Computed values

IrNi2Cu2 in R-3m, No. 166 | PET-OMat-S (machine-learned potential) | compression modulus: 192 GPa
Cs2SeBrF6 in Fm-3m, No. 225 | PET-MAD-S 1.6 (machine-learned potential) | compression modulus: 17 GPa